DFT results

amorphous In-Ga oxide (In:Ga = 1:2), 12 O atoms (those within 4 Å of the defect) at an O vacancy (charge 0; the missing O was bonded to 3 Ga; nearest metals Ga at 1.5 Å, Ga at 1.6 Å, Ga at 2.6 Å, In at 3.1 Å and Ga at 3.4 Å)
functional: DFT (r2SCAN)
remark: not checked against measurements; a learned potential made the glass
mean initial-state O 1s binding-energy shift (relative to the same atoms without the defect): -0.24 eV

amorphous oxide with a metal composition of In:Ga:Zn = 1:4:1, 17 O atoms (those within 4 Å of the defect) at an O vacancy holding two H (charge 0; as two H on metals; the missing O was bonded to 1 In, 1 Ga and 1 Zn; nearest metals Zn at 2.1 Å, Ga at 2.2 Å, In at 2.6 Å, Ga at 2.8 Å and Zn at 3.1 Å)
functional: DFT (r2SCAN)
remark: not checked against measurements; a learned potential made the glass
mean initial-state O 1s binding-energy shift (relative to the same atoms without the defect): 0.03 eV

amorphous In-Zn oxide (In:Zn = 2:1), 13 O atoms (those within 4 Å of the defect) at an O vacancy holding one H (charge +1; as H on metal; the missing O was bonded to 3 In and 1 Zn; nearest metals In at 2.0 Å, Zn at 2.2 Å, In at 2.2 Å, In at 2.7 Å and Zn at 3.3 Å)
functional: DFT (r2SCAN)
remark: not checked against measurements; a learned potential made the glass; without the cell's charged background, about 0.2 eV higher per unit of positive charge
mean initial-state O 1s binding-energy shift (relative to the same atoms without the defect): 0.06 eV

In₂O₃ in the amorphous state, 12 non-hydroxyl O atoms (those within 4 Å of the defect) at interstitial H (charge -1; as a hydroxyl; nearest metals In at 2.6 Å, In at 2.7 Å, In at 2.7 Å, In at 2.7 Å and In at 2.9 Å)
functional: DFT (r2SCAN)
remark: not checked against measurements; a learned potential made the glass; it may ionize in a larger cell; metals trap two of the electrons, and in HSE06 such forms are almost never as stable as charge +1; without the cell's charged background, about 0.2 eV higher per unit of positive charge
mean initial-state O 1s binding-energy shift (relative to the same atoms without the defect): 0.01 eV